1. amorphous InGaZn4O7 capped with amorphous HfO2, added N atom (bonded to 1 N at 1.51 Å, 1 Ga at 1.86 Å, 1 Zn at 1.99 Å and 1 Hf at 2.09 Å; 0.5 Å into the amorphous InGaZn4O7 from the interface) at an O vacancy with 2 N in place of 2 O beside it (charge +2; 0.8 Å into the amorphous InGaZn4O7 from the interface) in a stack: r²SCAN ΔSCF on HSE06 geometries (remark: atoms' shifts narrowly missed their lab check; one small model of the interface; includes a wider rearrangement of the stack; atoms move off their sites) N 1s binding energy relative to the valence band maximum of amorphous InGaZn4O7, calibrated to one measured peak 396.22 eV
2. surface reaction AlH2Cl_ads → AlH2_ads + Cl_ads on IrAl(110), Al/Ir termination: harmonic transition-state theory on optB88-vdW//rev-vdW-DF2 (remark: the same calculation in rev-vdW-DF2 missed its lab check on barriers; a bond is so stretched that an adsorbate may be little more than its pieces) log₁₀ of the forward rate constant kf (s⁻¹) at 200 °C 4.0, log₁₀ of the forward rate constant kf (s⁻¹) at 300 °C 5.5, log₁₀ of the forward rate constant kf (s⁻¹) at 400 °C 6.5, lg(k_rev/s⁻¹) at 300 °C, site-normalised, unit coverages 12.2
3. gallium zinc oxide (amorphous, 1 Ga per 5 Zn), Ga atom (neighbours O at 1.82, 1.83, 1.85 and 1.94 Å; nearest metal Zn at 2.99 Å; 3.6 Å from the defect) at interstitial H (charge +1; as a hydroxyl; nearest metals Zn at 2.6 Å, Zn at 2.7 Å, Zn at 2.8 Å, Zn at 3.0 Å and Zn at 3.0 Å): r²SCAN (remark: such values missed their lab check; a learned potential made the glass; includes a lasting rearrangement of the glass) ⁷¹Ga QCC (C_Q) 16.0 MHz, electric-field-gradient (EFG) asymmetry η 0.72
4. amorphous multicomponent oxide with In, Ga and Zn cations in a mole ratio of 4:2:3, In atom (with a share of the trapped electrons; neighbours O at 2.12, 2.16, 2.18 and 2.20 Å; nearest metal In at 3.09 Å; 2.07 Å from the defect) at an O vacancy (charge 0; the missing O was bonded to 3 In and 1 Zn; nearest metals In at 1.7 Å, In at 2.1 Å, Zn at 2.4 Å, In at 2.7 Å and Zn at 3.1 Å): r²SCAN (remark: not checked against measurements; a learned potential made the glass; it may ionize in a larger cell; with the core hole its sign may differ) initial-state contribution to the In 1s binding energy shift from the average over In atoms in the defect-free film -0.05 eV, In 1s binding energy shift without final-state effects, relative to the same atom in the absence of the defect 0.10 eV
5. HfO2 (polar orthorhombic, Pca2_1) co-doped with La on 12.5% and Ti on 6.25% of cation sites, with charge-compensating vacancies on 3.12% of the O sublattice, σ = 0, Hf26La4Ti2O62 SQS (one configuration), homogeneous P reversal through Pbcm, O anions traversing the metal planes: r²SCAN+rVV10 (remark: this method missed its lab check; the polar phase is strongly distorted; includes an atom's hop to another site; real films switch at far lower fields) Ec (intrinsic, max. path slope, forward) 21.6 MV/cm, intrinsic Ec from the steepest slope of the path (backward) 16.6 MV/cm
6. free-standing h-BN monolayer with one HCl molecule on it and a four-atom pore (one N and its three neighbours removed) whose 6 edge atoms are replaced by O: RPBE-D3(0) on r²SCAN+rVV10 geometries (remark: r2SCAN+rVV10 missed its lab check on the few such cases measured; partly strain, at r2SCAN+rVV10's lattice constant) potential energy at the permeation saddle point relative to infinite gas–sheet separation 1.85 eV, penetration barrier relative to the physisorption minimum 2.19 eV
7. gaseous Mo(CF3)F5, name: pentafluoro(trifluoromethyl)molybdenum: ωB97M-V//ωB97X-D3(BJ) Mo 4d AO contribution to the excess-electron MO (optimized anion) 67 %, F 2p AO contribution to the excess-electron MO (optimized anion) 28 %, proportion of the added electron's orbital lying outside the occupied shells of the free atoms at the optimized anion geometry 6 %, RMS radius of the excess-electron orbital in the relaxed anion 1.3 Å
8. amorphous HfO2 with 6.7 OH per nm², C atom (bonded to H and 2 C) of intact adsorbed acetylacetone (enol), coverage 0.84 per nm²: r²SCAN ΔSCF on r²SCAN+rVV10 geometries (remark: not checked against measurements; one small patch, and a learned potential made the glass) C 1s core-electron binding energy shift (ΔCEBE) from the C whose bonded neighbours are H and 2 C in gas-phase H(acac) -0.47 eV, initial-state part of the C 1s shift (relative to C bonded to H and 2 C in gaseous Hacac) 0.65 eV, final-state (screening) part of the C 1s shift (relative to C bonded to H and 2 C in gaseous Hacac) -1.12 eV